| formula | method | remark | log10 k_fwd (s⁻¹) at 200 °C | log10 k_fwd (s⁻¹) at 300 °C | log10 k_fwd (s⁻¹) at 400 °C | log10 of the backward rate constant in site⁻¹ s⁻¹ at 300 °C and unit coverages | log10 of the reaction probability per gas-surface collision at 300 °C |
|---|---|---|---|---|---|---|---|
| SiH₃F(ads) → SiH₃(ads) + F(ads) on CoSi(100) with mixed Co/Si termination | harmonic transition-state theory on r2SCAN+rVV10//rev-vdW-DF2 | the same calculation in rev-vdW-DF2 missed its lab check on barriers; the saddle has no imaginary mode on a rigid slab; it probably has a faster way to split; the slab's lower magnetic state isn't used | 9.4 | 9.8 | 10.1 | 8.5 | 0.0 |